Task: estimate the DFT (LDA) result for AgSnN (P6<sub>3</sub>mc).
Answer: cell volume per atom 15.5 A^3/atom

Q: What does DFT-PBE give for Ta<sub>2</sub>Se<sub>5</sub> (Cmmm)?
A: The cell volume per atom is 28.8 A^3/atom.